First-principles data

Q: What does MACE-MPA-0 (machine-learned potential) give for monoclinic VTeSe (P2/m) (remark: doubtful: it includes the strain energy of another functional's geometry)?
A: The energy of mixing ΔE_mix (reference states: VTe2 and VSe2, both in space group P-3m1) is -9.546 meV/atom.